Calculated properties

* fluorine incorporated in place of oxygen in an amorphous Ga-Zn-O network (Ga-to-Zn ratio of 1 to 2), at an O site originally bonded to Zn at 1.95 Å, Zn at 1.97 Å, Zn at 2.00 Å, Zn at 2.02 Å: HSE (remark: a learned potential made the glass; not checked against measurements; one site in one model; one of its charges may have a lower form; includes a lasting rearrangement of the glass) transition level below conduction band (+1/-1) -0.99 eV
* reaction Ni(tmeda)Cl2* → NiCl2* + tmeda* on Ni/Si-terminated NiSi(010) (axes b < a < c), tmeda: tetramethylethylenediamine: RPBE//rev-vdW-DF2 (remark: this method puts whole depositions too far uphill; may be bound too weakly, as this method favours another spin; may include a sideways shift of the top layer, which this method favours) reaction energy (each species adsorbed separately) 0.08 eV
* wurtzite-phase Al0.67Sc0.33N (0001) layer between two grounded Ti-terminated TiN (111) contacts, 8 cation planes thick, ordered alloy with zigzag chains of the rarer cation, rock-salt TiN strained to fit the film, abrupt single-domain model, with 1/3 N removed and 1/3 O added for each outermost cation at its top interface, at the top electrode: PBEsol with a finer k-mesh on r2SCAN+rVV10 geometries (remark: the same calculation in r2SCAN+rVV10 missed its lab check; the electrode is strained by up to 5.6%; a band edge may be pinned at the Fermi level; includes any change in the interface's bonding) change in the electron barrier on polarization switching (pointing away from the electrode minus toward it) -0.40 eV
* calcium and titanium co-doped AlN, hexagonal BN-like polymorph with planarity enforced, 8.33% and 8.33% of cation sites respectively, clamped to the wurtzite phase's (0001) plane at +1% biaxial strain, one quasi-random Al40Ca4Ti4N48 cell: HSE06 on r2SCAN+rVV10 geometries (remark: not checked against measurements) highest filled level relative to the wurtzite film's (aligned at the anions) 0.84 eV, lowest empty level relative to the wurtzite film's (aligned at the anions) 0.03 eV
* Rh (Fm-3m), C-H pair (interstitial C and interstitial H), 108-site supercell, 4.67 Å apart, sharing no host neighbours, C beside 6 Rh, H beside 6 Rh: RPBE on rescaled r2SCAN geometries (remark: not checked against measurements) binding energy (positive if they attract) -0.011 eV
* fluorinated m-HfO2(001) with 7.6 bridging F/nm², surface Hf atom (bonded to 4 O and 2 F, and to F of the adsorbate; 1.1 Å below the adsorbate-free surface's top heavy atom) beside intact adsorbed CHF3, coverage 0.95 per nm²: r2SCAN ΔSCF on r2SCAN+rVV10 geometries (remark: its lab check passed, but had no case like this; one of several forms of this termination; the surface is metastable, as it has a lower form; less sure for a transition metal in a compound) core-level Hf 4f7/2 binding-energy shift (relative to the substrate's own line) 0.23 eV, initial-state part of the Hf 4f7/2 shift (relative to the substrate's own line) -0.10 eV, final-state (screening) part of the Hf 4f7/2 shift (relative to the substrate's own line) 0.33 eV
* the reaction CH3CH(CH3)OH* → CH3CH(CH3)O* + H* on Ru(0001) precovered with 1.3 cod per nm², 1.59 nm² cell, cod: 1,5-cyclooctadiene: r2SCAN+rVV10//rev-vdW-DF2 (remark: the same calculation in rev-vdW-DF2 missed its lab check on clean surfaces' barriers; the clean surface's cell may differ in width) energy of the transition state less that on the clean surface, both relative to the gas 0.03 eV
* interstitial Ga in OH-containing a-SiO2 at one OH group per six Si, Fermi level at mid-gap: r2SCAN+rVV10 on r2SCAN geometries (remark: not checked against measurements; the glass is a bond-switching model) most stable charge state 1 e
* zinc-blende GaP (F-43m), N on P's site next to Te on P's site, charge +1, atom: Te with 4 Ga at 2.63 to 2.67 Å, part of the defect: HSE06 ΔSCF on r2SCAN geometries (remark: such values missed their lab check, which had only other elements; one k-point can split like atoms by about 0.3 eV) core-level Te 3d binding-energy shift (relative to Te on P's site at charge +1) -0.03 eV
* bare Co(0001) surface, ordered monolayer of the carboxylic acid C13H10O2 (R-COOH → RCOO* + ½ H2, R = biphenyl-4-yl): r2SCAN+rVV10 on rev-vdW-DF2 geometries (remark: this kind of calculation missed its lab check) packing density with the lowest energy per molecule (out of 3.17, 3.81 and 4.76) 4.76 molecules/nm²
* Ga2O3 with an amorphous structure, O atom (bonded to 3 Ga; 3.33 Å from the defect) at an O vacancy holding one H (charge -1; as H on metal; the missing O was bonded to 3 Ga; nearest metals Ga at 2.0 Å, Ga at 2.0 Å, Ga at 2.6 Å, Ga at 2.7 Å and Ga at 3.0 Å): HSE06 on r2SCAN geometries (remark: such values missed their lab check; a learned potential made the glass; metals trap two of the electrons) quadrupole coupling C_Q of ¹⁷O 5.10 MHz
* (001)-oriented polar orthorhombic Hf0.5Zr0.5O2 (space group Pca2_1) between short-circuited tantalum-terminated TaN(111) electrodes, 8 cation planes thick, ordered alloy, rock-salt TaN strained to fit the film, abrupt single-domain model, polarization counted from cubic fluorite, with 1 O added for each outermost cation at its top interface, polarized toward the top interface: HSE06 band edges on the r2SCAN+rVV10 line-up (remark: this method missed its lab check; an electrode reconstructed) electron barrier (interface that the polarization points away from) 1.44 eV, electron barrier (interface that the polarization points toward) 1.12 eV, hole barrier (interface that the polarization points away from) 4.34 eV, hole barrier (interface that the polarization points toward) 4.66 eV